First-principles data

[rSCAN] Si: longitudinal speed of sound in a polycrystal = 9.046 km/s, transverse speed of sound in a polycrystal = 5.480 km/s, elastic Debye temperature = 663.5 K; vs lab value: longitudinal speed of sound = 9 km/s (cubic), transverse speed of sound = 5.34 km/s, Debye temperature = 658 K (value at 0 K)
[GFN1-xTB (tight binding)] SnGe (F-43m): longitudinal speed of sound in a polycrystal = 4.110 km/s, transverse speed of sound in a polycrystal = 1.998 km/s, elastic Debye temperature = 219.3 K
[MACE-MPA-0 (machine-learned potential)] GaB3SbP3 (R3m): longitudinal speed of sound in a polycrystal = 6.158 km/s, transverse speed of sound in a polycrystal = 3.093 km/s, elastic Debye temperature = 417.1 K
[MACE-MPA-0 (machine-learned potential)] B8AsP3Sb4 (I-4m2): longitudinal speed of sound in a polycrystal = 6.237 km/s, transverse speed of sound in a polycrystal = 3.107 km/s, elastic Debye temperature = 418.9 K
[PET-OMat-S (machine-learned potential)] GaAl5As3P3 (Pmm2): longitudinal speed of sound in a polycrystal = 6.303 km/s, transverse speed of sound in a polycrystal = 3.619 km/s, elastic Debye temperature = 426.0 K
[GGA-PBEsol] Ta3C2N (R32): longitudinal speed of sound in a polycrystal = 6.355 km/s, transverse speed of sound in a polycrystal = 3.658 km/s, elastic Debye temperature = 542.5 K
[PET-OMAD-S (machine-learned potential)] MgZrRuGa (F-43m): longitudinal speed of sound in a polycrystal = 4.889 km/s, transverse speed of sound in a polycrystal = 2.213 km/s, elastic Debye temperature = 291.5 K
[GGA-PBE] ordered LiMg0.25Hg0.75 (Im-3m): longitudinal speed of sound in a polycrystal = 2.679 km/s, transverse speed of sound in a polycrystal = 1.492 km/s, elastic Debye temperature = 187.1 K
[r²SCAN+D3(BJ)-ATM] normal spinel Mg2SnO4 (Fd-3m): longitudinal speed of sound in a polycrystal = 7.255 km/s, transverse speed of sound in a polycrystal = 3.855 km/s, elastic Debye temperature = 573.7 K; vs lab value: longitudinal speed of sound = 6.83 km/s (spinel, polycrystal), transverse speed of sound = 3.91 km/s (spinel, polycrystal)
[GGA-PBE] zinc-blende SiGe (F-43m): longitudinal speed of sound in a polycrystal = 6.284 km/s, transverse speed of sound in a polycrystal = 3.852 km/s, elastic Debye temperature = 452.4 K
[GGA-PBEsol] ordered Mg0.25Cd0.25Zn0.5O (I-42m): longitudinal speed of sound in a polycrystal = 5.662 km/s, transverse speed of sound in a polycrystal = 2.494 km/s, elastic Debye temperature = 358.2 K
[GFN1-xTB (tight binding)] InGaAl4P6 (C222): longitudinal speed of sound in a polycrystal = 6.279 km/s, transverse speed of sound in a polycrystal = 3.418 km/s, elastic Debye temperature = 403.0 K